r2SCAN predicts that ScAlCO [P63mc] (at 600 K) has a lattice thermal conductivity (a) of 12 W/(m K), a lattice thermal conductivity (b) of 12 W/(m K) and a lattice thermal conductivity (c) of 10 W/(m K). r2SCAN gives La4K5Si4O16F [I-4, #82] (at 300 K) a lattice thermal conductivity (a) of 1.7 W/(m K), a lattice thermal conductivity (b) of 1.7 W/(m K) and a lattice thermal conductivity (c) of 2.1 W/(m K). r2SCAN gives Ag2Ga2Se3S [C2] (at 300 K) a lattice thermal conductivity (a) of 0.61 W/(m K), a lattice thermal conductivity (b) of 0.63 W/(m K) and a lattice thermal conductivity (c) of 0.55 W/(m K). r2SCAN predicts that Ta2MgO6 [Pbcn, #60] (at 300 K) has a lattice thermal conductivity of 6.7 W/(m K), an isotopically pure lattice thermal conductivity of 6.8 W/(m K), a lattice thermal conductivity in 100 nm grains of 4.3 W/(m K), a lattice thermal diffusivity of 2.5 mm²/s, an isochoric heat capacity of 2.69 MJ/(m³ K) and a heat capacity weighted anharmonic linewidth percent of frequency of 1.4. r2SCAN predicts that CoSbS3 [Pnma, #62] (at 300 K) has a lattice thermal conductivity of 3.7 W/(m K), an isotopically pure lattice thermal conductivity of 3.7 W/(m K), a lattice thermal conductivity in 100 nm grains of 2.8 W/(m K), a lattice thermal diffusivity of 1.9 mm²/s, an isochoric heat capacity of 1.96 MJ/(m³ K) and a heat capacity weighted anharmonic linewidth percent of frequency of 1.8. r2SCAN+U gives Ba3CrNb2O9 [P-3m1] (at 300 K) (remark: metallic, and in good metals electrons carry most of the heat; the lattice part leaves out scattering by electrons, so may be too high) a lattice thermal conductivity of 9.5 W/(m K), an isotopically pure lattice thermal conductivity of 9.6 W/(m K), a lattice thermal conductivity in 100 nm grains of 5.5 W/(m K), a lattice thermal diffusivity of 3.8 mm²/s, an isochoric heat capacity of 2.54 MJ/(m³ K) and a heat capacity weighted anharmonic linewidth percent of frequency of 1.6. r2SCAN+U gives Ni4ZnO5 [Immm, #71] (at 300 K) a lattice thermal conductivity (a) of 25 W/(m K), a lattice thermal conductivity (b) of 24 W/(m K) and a lattice thermal conductivity (c) of 21 W/(m K). r2SCAN gives RhSc3O6 [R-3, #148] (at 300 K) a lattice thermal conductivity of 16 W/(m K), an isotopically pure lattice thermal conductivity of 16 W/(m K), a lattice thermal conductivity in 100 nm grains of 9.0 W/(m K), a lattice thermal diffusivity of 6.1 mm²/s, an isochoric heat capacity of 2.68 MJ/(m³ K) and a heat capacity weighted anharmonic linewidth percent of frequency of 0.99. r2SCAN+rVV10 predicts that CaSrSb [I4/mmm, #139] (at 600 K) has a lattice thermal conductivity (a) of 2.4 W/(m K), a lattice thermal conductivity (b) of 2.4 W/(m K) and a lattice thermal conductivity (c) of 1.4 W/(m K). r2SCAN+rVV10 predicts that In2Ba4Te2S5 [P4/mbm, #127] (at 600 K) has a lattice thermal conductivity (a) of 0.72 W/(m K), a lattice thermal conductivity (b) of 0.72 W/(m K) and a lattice thermal conductivity (c) of 0.82 W/(m K). r2SCAN+rVV10 gives SnAlCuSe4 [I-4, #82] (at 300 K) a lattice thermal conductivity (a) of 4.6 W/(m K), a lattice thermal conductivity (b) of 4.6 W/(m K) and a lattice thermal conductivity (c) of 6.0 W/(m K). r2SCAN predicts that W (at 600 K) (remark: metallic, and in good metals electrons carry most of the heat; by r2SCAN, their part is 140 W/(m K) at 300 K; the lattice part leaves out scattering by electrons, so may be too high) has a lattice thermal conductivity of 88 W/(m K), an isotopically pure lattice thermal conductivity of 100 W/(m K), a lattice thermal conductivity in 100 nm grains of 45 W/(m K), a lattice thermal diffusivity of 34 mm²/s, an isochoric heat capacity of 2.57 MJ/(m³ K) and a heat capacity weighted anharmonic linewidth percent of frequency of 0.17. r2SCAN+rVV10 gives GaInMgSe4 [I-4, #82] (at 300 K) a lattice thermal conductivity of 5.3 W/(m K), an isotopically pure lattice thermal conductivity of 5.4 W/(m K), a lattice thermal conductivity in 100 nm grains of 2.9 W/(m K), a lattice thermal diffusivity of 3.5 mm²/s, an isochoric heat capacity of 1.48 MJ/(m³ K) and a heat capacity weighted anharmonic linewidth percent of frequency of 0.91. r2SCAN+rVV10 gives BaP15 [P-1, #2] (at 600 K) (remark: metallic, and in good metals electrons carry most of the heat; the lattice part leaves out scattering by electrons, so may be too high) a lattice thermal conductivity (a) of 1.2 W/(m K), a lattice thermal conductivity (b) of 2.0 W/(m K) and a lattice thermal conductivity (c) of 0.76 W/(m K). r2SCAN+U predicts that CaCo(CO3)2 [R-3] (at 300 K) has a lattice thermal conductivity of 5.6 W/(m K), an isotopically pure lattice thermal conductivity of 5.6 W/(m K), a lattice thermal conductivity in 100 nm grains of 4.3 W/(m K), a lattice thermal diffusivity of 2.3 mm²/s, an isochoric heat capacity of 2.43 MJ/(m³ K) and a heat capacity weighted anharmonic linewidth percent of frequency of 2.0. r2SCAN gives FeLa4OS6 [Cm, #8] (at 600 K) a lattice thermal conductivity of 0.52 W/(m K), an isotopically pure lattice thermal conductivity of 0.52 W/(m K), a lattice thermal conductivity in 100 nm grains of 0.50 W/(m K), a lattice thermal diffusivity of 0.29 mm²/s, an isochoric heat capacity of 1.78 MJ/(m³ K) and a heat capacity weighted anharmonic linewidth percent of frequency of 7.2.